First-principles data

an isolated pair of neutral Se and Pd atoms, lowest electronic state found, head-on collision, by centre-of-mass energy by scalar-relativistic r²SCAN (remark: not checked against measurements) => r<sub>min</sub>(E = 1 eV) 1.749 Å, r<sub>min</sub>(E = 3 eV) 1.682 Å, r<sub>min</sub>(E = 10 eV) 1.541 Å, r<sub>min</sub>(E = 30 eV) 1.352 Å, r<sub>min</sub>(E = 100 eV) 1.113 Å, r<sub>min</sub>(E = 300 eV) 0.888 Å